Computed values

- Ca3SnSe4 (Pm-3m, No. 221): DFT (PBEsol) (remark: doubtful: the cell and its end members may not have kept one structure) energy relative to the composition-weighted average of SnSe and CaSe in their Fm-3m forms 15.73 meV/atom
- CaSn3Se4 (Pm-3m, No. 221): DFT (LDA) (remark: doubtful) energy relative to the composition-weighted average of SnSe and CaSe in their Fm-3m forms 15.96 meV/atom